First-principles data

At the r²SCAN+D3(BJ) level, AgAuS2 in C2/m, no. 12 (+1% uniaxial strain along [100]) shows a density of states within about 0.2 eV of the Fermi level of 0.090 states/eV per atom, an energy relative to the unstrained cell of 0.153 meV/atom and a uniaxial stress, positive in tension of 0.244 GPa. According to HSE12, LiIn2PS2 in I-4m2, no. 119 has a calculated smallest direct gap of 2.448 eV. According to DFT-HSE06, LaLuS2 in R3m, no. 160 (remark: doubtful) has a mean Fermi velocity of 3.986 10⁵ m/s. According to DFT-PBEsol, Fr2KInH2F4 in I4/mmm (on the lattice of Fr2KBiH2F4) has a calculated band gap of 4.4 eV. At the DFT-PBEsol level, Ba2MgSe2I2 in I4/mmm, no. 139 shows a lowest optical phonon at the zone centre (negative if imaginary) of 38.90 cm⁻¹, a mean electronic relative permittivity of 5.213, a long-wavelength refractive index (mean over directions) of 2.283 and a birefringence (extraordinary less ordinary index) of -0.016. At the DFT-HSE06 level, CaAu2AgZn2 in P-3m1, no. 164 shows an elastic constant C33 of 64.51 GPa, an elastic constant C44 of 24.86 GPa, a Poisson's ratio (Hill average) of 0.318, a longitudinal speed of sound in a polycrystal of 3.270 km/s, a transverse speed of sound in a polycrystal of 1.691 km/s and an elastic Debye temperature of 209.1 K. According to DFT-PBEsol, Rh4As4Se3S in Cm, no. 8 has a shear modulus (Hill average) of 77.09 GPa, a Young's modulus (Hill average) of 197.0 GPa, a highest zone-centre vibration of the computed cell of 335.9 cm⁻¹, an energy of mixing from RhAsS and RhAsSe in the Pmn21 structure of 7.506 meV/atom, a Poisson's ratio (Hill average) of 0.278 and a longitudinal speed of sound in a polycrystal of 5.692 km/s. According to PET-OMat-S (machine-learned potential), Y3LiNiCuAl3 in P-6 has a formation energy of -0.4 eV/atom. According to SevenNet-l3i5 (machine-learned potential), Ni3SbSn2 in P6/mmm, no. 191 has a bulk modulus of 108 GPa. At the DFT-r2SCAN level, Sc4Zn3Si in R-3m shows a volume of 18 Å³/atom. According to DFT-r2SCAN, NiAs-type AlAs in P63/mmc has a lowest optical phonon at the zone centre (negative if imaginary) of 164.1 cm⁻¹. At the DFT-PBEsol level, NaInSiF6 in P312, no. 149 shows a lowest optical phonon at the zone centre (negative if imaginary) of 37.95 cm⁻¹, a mean electronic relative permittivity of 2.255, a long-wavelength refractive index (mean over directions) of 1.502 and a birefringence (extraordinary less ordinary index) of 0.015.